## a-InGaO (In:Ga = 1:2), Ga atom (bonded to 6 O; to 5 O without the defect; 2.49 Å from the defect) at interstitial H (charge -1; as a hydroxyl; nearest metals Ga at 2.5 Å, Ga at 2.5 Å, Ga at 2.5 Å, Ga at 2.6 Å and In at 2.8 Å)
HSE06 on r2SCAN geometries results
remark: such values missed their lab check; a learned potential made the glass; metals trap two of the electrons, and in HSE06 such forms are almost never as stable as charge +1; includes a lasting rearrangement of the glass
quadrupole coupling C_Q of ⁷¹Ga: -19.9 MHz

## dissociation of adsorbed SiH₂Cl₂ into adsorbed SiHCl₂ and adsorbed H on the Si-terminated (011) surface of IrSi (b < a < c setting) precovered with 8.9 Cl per nm², cell cross-section 1.57 nm^2
harmonic transition-state theory on rev-vdW-DF2 results
remark: this method missed its lab check on clean surfaces' barriers; the layer rearranges into a higher form than its reference, and a lower one may exist; an adsorbed state may be short-lived
log10 of the backward rate constant in s⁻¹ (300 °C, per site at unit coverages): -1.0

## amorphous In-Ga-Zn oxide (In:Ga:Zn = 2:1:2), O atom (bonded to 3 In and 1 Zn; 2.97 Å from the defect) at interstitial H (charge -1; as a hydroxyl; nearest metals In at 2.7 Å, Zn at 2.7 Å, Zn at 2.7 Å, Ga at 2.9 Å and Zn at 3.0 Å)
LAK on r2SCAN geometries results
remark: such values missed their lab check; a learned potential made the glass; metals trap two of the electrons, and in HSE06 such forms are almost never as stable as charge +1; includes a lasting rearrangement of the glass
quadrupole coupling C_Q of ¹⁷O: 3.99 MHz

## a-GaZnO (Ga:Zn = 5:1), Zn atom (bonded to 5 O; 3.19 Å from the defect) at an O vacancy with one H 2.9 Å away (charge -1; as H on metal; the missing O was bonded to 3 Ga; the metals nearest to the vacant site are Ga at 1.6 Å, Ga at 1.6 Å, Ga at 2.1 Å, Ga at 3.4 Å and Ga at 3.4 Å)
r²SCAN results
remark: such values missed their lab check; a learned potential made the glass; metals trap two of the electrons
quadrupole coupling C_Q of ⁶⁷Zn: 17.3 MHz
field-gradient asymmetry η: 0.89

## oxygen-modified NiSi(010) (initially bare, 0.9 adsorbed O/nm², Pnma indexing with b as the smallest lattice constant), removal of one surface atom as SiO(g), 1.13 nm^2 surface supercell
rev-vdW-DF2//r2SCAN+rVV10 results
remark: not checked against measurements; a rebuilt layer, which a real surface needn't reach; an upper bound; the starting surface has a lower form
removal energy (at the easiest site found, with any ligands taken from the surface): 3.75 eV

## Si₃Ge:Ga (P-4m2, [Ga] = 1.9×10²⁰ cm⁻³, 1.56% of Ge sites), neutral dopants arranged periodically in an ordered alloy, fixed undoped r2SCAN cell, without spin-orbit interaction
r²SCAN results
remark: not checked against measurements
number of free holes per dopant: 1

## a 2-atom Ti cluster on bare rutile TiO2(110)
r2SCAN+rVV10 results
remark: depends on the slab's thickness; this method missed its lab check; reactions weren't searched for, so a lower one may exist
energy of a form that breaks surface bonds, relative to the lowest intact form: -1.63 eV

## molybdenum mononitride (MoN) (Pnma, No. 62), V_Mo–P complex
r²SCAN results
remark: not checked against measurements; the small cell strains the interstitial, raising its energy
log10 of the vacancies per host atom needed to trap half of the P (100 °C): -25.8
log10 of the vacancies per host atom needed to trap half of the P (400 °C): -14.3
log10 of the vacancies per host atom needed to trap half of the P (800 °C): -9.0

## amorphous In-Ga oxide (In:Ga = 1:5), O atom (bonded to 2 In and 1 Ga; 3.04 Å from the defect) at an O vacancy (charge 0; the missing O was bonded to 3 Ga; nearest metals Ga at 1.4 Å, Ga at 1.8 Å, Ga at 2.2 Å, Ga at 3.4 Å and Ga at 3.4 Å)
r²SCAN results
remark: not checked against measurements; a learned potential made the glass; with the core hole its sign may differ
initial-state O 1s binding-energy shift (relative to its element's mean in the defect-free film): -0.20 eV
initial-state O 1s binding-energy shift (relative to the same atom without the defect): 0.23 eV

## EtSH adsorbed on α-cristobalite SiO2(101) with 4.9 Cl per nm², associative (non-dissociative) adsorption at 0.61 nm⁻²
r2SCAN+rVV10 results
shortest nonbonded distance from adsorbate S to surface Cl: 3.64 Å

## rutile germanium dioxide, Pd on the Ge site (Pd_Ge), spin state with total moment 0 μB for defect charge 0 and 1 μB for defect charge -1
HISS results
remark: such values missed their lab check
emission width at 0 K (hole capture at charge -1): 0.67 eV

## H-passivated 4H-SiC(000-1), one H per surface C, after H→Cl exchange of 9.2 atoms per nm², removal of one surface atom as SiCl(g), 0.98 nm^2 surface supercell
rev-vdW-DF2//r2SCAN+rVV10 results
remark: not checked against measurements; a rebuilt layer, which a real surface needn't reach; an upper bound; on the hexagonally stacked one of this polytype's two terraces
removal energy (at the easiest site found, with any ligands taken from the surface): 6.12 eV

## gas-phase dissociative ionization e⁻ + GaMe2(hmds) → GaMe2 + hmds⁺ (rearranged) + 2 e⁻, hmds: bis(trimethylsilyl)amido
PBE0-D3(BJ)//ωB97X-D3(BJ) results
remark: not checked against measurements
thermochemical threshold energy at 0 K: 9.62 eV

## the aqueous cleavage of the Si-O bond of Si(CH3)2(OH)-OSi(OH)3 (a cluster model of a low-k organosilicate) by HF2⁻ with NH4⁺, 3 further explicit waters, etchant at 1 mol/L, its parts already together, associative path
r2SCAN-D4/SMD//B3LYP-D4 results
remark: this method missed its lab check; the change with temperature is unreliable
log10 of the Eyring rate per bond in s⁻¹ (80 °C, 1 mol/L of preassociated etchant): 1.8

## dissociation of adsorbed H₂ into 2 adsorbed H on Al-terminated Al₃Ti(110) precovered with Cl at 11.4 atoms/nm², cell cross-section 1.4 nm^2
harmonic transition-state theory on r2SCAN+rVV10//rev-vdW-DF2 results
remark: the same calculation in rev-vdW-DF2 missed its lab check on clean surfaces' barriers; the surface itself rearranges; an adsorbed state may be short-lived; the layer has a lower arrangement that the search missed; the barrier may be far too high, as the path may not begin at the reactant's lowest pose; may include a further rebuilding of the surface; a lower path may have been missed; DFT didn't follow the whole path
log10 of the forward rate constant in s⁻¹ (200 °C): 3.6
log10 of the forward rate constant in s⁻¹ (300 °C): 4.6
log10 of the forward rate constant in s⁻¹ (400 °C): 5.4

## pre-reaction complex of the gas-phase ligand exchange ReCl₅ + AlI₃ → ReCl₄I + AlClI₂, triplet spin state
ωB97M-V//ωB97X-D3(BJ) results
remark: not checked against measurements; strong spin-orbit coupling is left out
enthalpy at 298 K relative to the separated reactants: -59.1 kJ/mol